First-principles data

crystal & case & functional & remark & result \\
\hline
initially bare anatase TiO2(101), after adsorbing 1.7 HCl per nm² & reaction HCl(g) → HCl(surface, split or whole), 1.16 nm² cell & rev-vdW-DF2//r²SCAN+rVV10 & not checked against measurements & mean reaction energy (from zero up to this coverage) -0.98 eV; mean reaction energy (from 0.9 per nm² up to this coverage) -1.06 eV \\
H-covered bixbyite In$_{2}$O$_{3}$(111) (4.5 H/nm², initially bare) & reaction H(g) → H(surface), in-plane supercell area: 1.78 nm2 & RPBE//r²SCAN+rVV10 & not checked against measurements; a rebuilt layer, which a real surface needn't reach; electrons probably enter the slab's conduction band, so it's sensitive to the cell and method & mean reaction energy (from zero up to this coverage) -2.53 eV \\
Si$_{0.5}$Ge$_{0.5}$(100)-(2×1), with one H on each dimer atom, after replacing 1.6 H per nm² by F & reaction H(surface) + 1/2 F2(g) → F(surface) + 1/2 H2(g), in-plane supercell area: 1.23 nm2 & RPBE//r²SCAN+rVV10 & r2SCAN+rVV10 missed its lab check on metals; one random arrangement of the alloy & mean reaction energy (from zero up to this coverage) -3.56 eV \\
W(110) + 4.7 O/nm² (adsorbed on the bare surface) & reaction 1/2 O2(g) → O(surface), in-plane supercell area: 0.85 nm2 & rev-vdW-DF2//r²SCAN+rVV10 & r2SCAN+rVV10 missed its lab check & mean reaction energy (from zero up to this coverage) -4.35 eV; mean reaction energy (from 3.5 per nm² up to this coverage) -4.24 eV \\
rearranged model of amorphous Al$_{2}$O$_{3}$ with OH termination in which bromine replaces 5.4 OH groups per square nanometer & reaction OH(surface) + HBr(g) → Br(surface) + H2O(g), in-plane supercell area: 1.11 nm2 & r²SCAN+rVV10 & not checked against measurements; a rebuilt layer, which a real surface needn't reach; one patch of a glass that a learned potential made & mean reaction energy (from zero up to this coverage) 0.06 eV; mean reaction energy (from 3.6 per nm² up to this coverage) 0.48 eV \\
(101) surface of α-cristobalite SiO$_{2}$ with 4.9 single silanols per nm², after replacing 3.7 OH per nm² with F & reaction OH(surface) + 1/2 F2(g) → F(surface) + 1/2 O2(g) + 1/2 H2(g), in-plane supercell area: 1.63 nm2 & RPBE//r²SCAN+rVV10 & not checked against measurements & mean reaction energy (from zero up to this coverage) -0.75 eV \\
rearranged form of fluorinated β-Ga2O3(010), with terminal F and bridging F, after replacing 1.5 O per nm² by 2 F each & reaction O(surface) + 2 HF(g) → 2 F(surface) + H2O(g), in-plane supercell area: 1.37 nm2 & r²SCAN+rVV10 & not checked against measurements & mean reaction energy (from zero up to this coverage) -1.07 eV; mean reaction energy (from 0.7 per nm² up to this coverage) -1.28 eV \\
GaN(0001) with 75% of the surface Ga atoms terminated by OH and 25% by H$_{2}$O, after adsorption of 3.8 HF/nm² & reaction HF(g) → HF(surface, split or whole), in-plane supercell area: 1.05 nm2 & r²SCAN+rVV10 & not checked against measurements; a rebuilt layer, which a real surface needn't reach; the polar slab has an unscreened field; the starting surface has a lower form & mean reaction energy (from zero up to this coverage) -1.09 eV; mean reaction energy (from 1.9 per nm² up to this coverage) -0.99 eV \\
initially bare NiSi(010), in the setting Pnma, whose b is the shortest axis, after adsorbing 3.5 F per nm² & reaction 1/2 F2(g) → F(surface), 1.13 nm² cell & RPBE//r²SCAN+rVV10 & not checked against measurements; the starting surface has a lower form & mean reaction energy (from zero up to this coverage) -4.12 eV; mean reaction energy (from 0.9 per nm² up to this coverage) -4.10 eV \\
initially clean a-HfO$_{2}$ after O → 2 F exchange at 2.5 O sites per nm² & reaction O(surface) + F2(g) → 2 F(surface) + 1/2 O2(g), in-plane supercell area: 1.20 nm2 & r²SCAN+rVV10 & not checked against measurements; a rebuilt layer, which a real surface needn't reach; one patch of a glass that a learned potential made & mean reaction energy (from zero up to this coverage) -5.62 eV \\
germanium (100) surface, initially bare with p(2×2) buckled dimers, with 12.5 × 10¹⁴ H atoms/cm² adsorbed & reaction H(g) → H(surface), in-plane supercell area: 1.28 nm2 & RPBE//r²SCAN+rVV10 & r2SCAN+rVV10 missed its lab check on metals; a rebuilt layer, which a real surface needn't reach & mean reaction energy (from zero up to this coverage) -2.38 eV \\
initially bare amorphous InGaZnO4, after adsorbing 12.0 HCl per nm² & reaction HCl(g) → HCl(surface, split or whole), 1.16 nm² cell & RPBE//r²SCAN+rVV10 & not checked against measurements; a rebuilt layer, which a real surface needn't reach; one patch of a glass that a learned potential made & mean reaction energy (from zero up to this coverage) -0.96 eV; mean reaction energy (from 7.7 per nm² up to this coverage) -0.67 eV \\